{"compound": "orthorhombic Al2GaSb2As", "space_group": "Imm2, No. 44", "system": "(1 0 0) facet, 8.6 Å thick layer", "method": "r²SCAN", "electron affinity χ [eV]": 4.02}